a-InGaZnO (In:Ga:Zn = 1:4:1), O atom (bonded to 1 In and 2 Ga; 3.36 Å from the defect) at an O vacancy (charge 0; the missing O was bonded to 1 In and 2 Ga; nearest metals Ga at 1.6 Å, Ga at 1.7 Å, In at 2.0 Å, Ga at 3.0 Å and Ga at 3.3 Å) | r2SCAN (remark: not checked against measurements; a learned potential made the glass; with the core hole its sign may differ) | initial-state ΔBE(O 1s) vs. the O mean in the defect-free film: -0.23 eV | ΔEB(O 1s, initial state) with respect to the same site in the defect-free cell: 0.01 eV
tungsten on gallium's site with extra hydrogen near the interface of amorphous SiO2 on amorphous InGaZnO4, model 2, 2.5 Å into the amorphous InGaZnO4 from interface 1 | HSE06 (remark: one site in one model; includes a wider rearrangement of the stack; the passivant doesn't stay bonded at the defect; an unsure charge correction; its depth differs with its charge; not checked against measurements) | Eb(H) referenced to H interstitial 5.0 Å inside a-InGaZnO4, bound > 0, EF = EV of a-InGaZnO4: 0.72 eV | E_bind (> 0 if bound) relative to interstitial H 5.0 Å into amorphous InGaZnO4, EF at CBM (a-InGaZnO4): 0.72 eV
Si(OEt)4 adsorbed on fluorinated wurtzite ZnO(10-10), with 11.9 F per nm², coverage 0.50 per nm², intact | rev-vdW-DF2//r2SCAN+rVV10 (remark: not checked against measurements; the surface is metastable, as it has a lower form; a bond of the surface opens) | adsorption energy (negative if bound): -1.41 eV
gas-phase reaction Si2Cl6 → SiCl3 + SiCl3 | PBE0-D3(BJ) | Si-Si distance to the leaving ligand in the reactant: 2.329 Å | total bond order to the leaving ligand (Wiberg-Mayer analysis): 0.79 | relaxed force constant of the cleaved bond, before cleavage: 182 N/m | Bader fragment charge of the leaving ligand before dissociation: 0.00 e | non-ZPE-corrected dissociation energy to fragments in their unrelaxed geometries: 314 kJ mol⁻¹